| crystal | symmetry | system | experiment | theory | remark | result |
|---|---|---|---|---|---|---|
| Cu2CdGe3S8 (01-15) surface | No. 166 | another cut | - | DFT (r2SCAN) | may be polar | surface energy σ 0.4 J m-2 |
| Hf2WC3 (10-10) surface | No. 194 | - | - | DFT (r2SCAN) | - | surface energy σ 2.7 J m-2 |
| Ir3PtSn4 | No. 53 | - | - | DFT (r2SCAN) | - | calculated density 13.18 g/cc; formation energy with respect to competing phases -4 meV atom⁻¹; cohesive energy of the solid 5.37 eV/atom; DOS at E_F 0.36 per eV per atom |
| CsAgHfTe3 | No. 11 | - | - | r2SCAN+rVV10 | - | V/N 34 Å3/atom |
| LiDyOF2 | No. 63 | - | - | DFT (r2SCAN) | - | formation energy -3.8 eV/atom |
| tungsten monoboride (WB) | No. 62 | (001) face, slab: large | - | DFT (r2SCAN) | - | r²SCAN adsorption energy of H2O -0.96 eV |
| tin dioxide (SnO2) | No. 164 | - | SnO2 (P42/mnm): formation enthalpy -138.1 kcal/mol, or -1.996 eV/atom (291 K) | r2SCAN+rVV10 | - | formation energy -1.7 eV/atom |
| LaZr2N4 | No. 62 | - | - | DFT (r2SCAN) | - | modulus of rigidity (G) 82 GPa; Young's modulus E 214 GPa |
| Nb20C15O4 | No. 10 | - | - | DFT (r2SCAN) | - | magnetic moment per atom 0.0 μ_B/atom |
| pyrite-type CdSe2 | - | - | - | r2SCAN+rVV10 | - | calculated density 6.14 g/cc; formation energy with respect to competing phases 18 meV atom⁻¹; cohesive energy of the solid 2.71 eV/atom |
| RhPtSi2 (011) surface | No. 11 | sites: 2 | - | RPA, on RPBE's structures | - | adsorption energy ΔE_ads of H at the random-phase approximation (RPA) level -0.68 eV; E_ads^RPA(CO) -0.62 eV; RPA adsorption energy of H relative to that of CO -0.06 eV |
| HfRe (211) surface | No. 221 | - | - | DFT (r2SCAN) | - | vacuum work function 4.0 eV |